Calculated properties

HSE06 ΔSCF on r²SCAN geometries run on cubic Sc2O3 in Ia-3, No. 206, pair made of substitutional Al on the Sc site and substitutional Zr on the Sc site, charge +1, on the Sc site with 6 O at 2.12 Å and the Sc site with 6 O at 2.08 to 2.16 Å, atom: O with 1 Al at 2.01 Å, 1 Zr at 2.08 Å and 2 Sc at 2.20 Å, 2.0 Å from the defect (remark: such values missed their lab check) finished: binding-energy shift of the O 1s photoemission peak from its position in the defect-free material = 0.56 eV
HSE06 ΔSCF on r²SCAN+rVV10 geometries run on bare Si(111), with adatoms and rest atoms (2×2), O atom (in C5H7O2; bonded to C, and to Si of the surface; one of 2 alike) of reacted acetylacetone (enol) (split into C5H7O2 (on Si) and H (on Si)), coverage 0.65 per nm² (remark: not checked against measurements; the real surface's full reconstruction is left out; other products may be lower; less sure, as electrons probably drifted into a level that the hole pulls down) finished: O 1s binding energy shift relative to O bonded to C in gas-phase acetylacetone = 0.53 eV